First-principles data

According to ωB97M-V//r2SCAN+rVV10 with a CCSD(T) cluster correction, the reaction AsH3(g) + H* → AsH2* + H2(g) (exchange with a surface group; the two bonds swap partners) at a surface Si atom that is rebonded to a step on H-passivated Si(001)-(2×1) with rebonded SB step edges (4.73 nm² surface cell) (remark: not checked against measurements; a lower path may exist) has an activation barrier (from the adsorbed state) of 2.50 eV, a transition-state energy (relative to the separated reactants) of 2.19 eV, a reverse barrier (from the adsorbed products) of 2.63 eV and an overall barrier (largest rise from any state to a later one, desorption included) of 2.50 eV.
At the optB88-vdW//r2SCAN+rVV10 level, the reaction O-H* + GeH4 → O-GeH3* + H2 on dried non-crystalline SiO2 featuring exposed, strained Si sites and free OH groups at an areal density of 1.4 nm⁻² (1.45 nm² supercell) (remark: r2SCAN+rVV10 missed its lab check on barriers; one patch of a glass that a learned potential made; the slab has a lower form) shows an activation barrier (from the adsorbed state) of 1.88 eV and a transition-state energy (relative to the separated reactants) of 1.46 eV.